DFT results

formula; symmetry; functional; remark; mixing energy relative to Nb3Au and Nb3Pd in the Pm-3n structure [meV per atom]
Nb6PdAu; Pm-3; SCAN; doubtful: it includes the strain energy of another functional's geometry; 0.614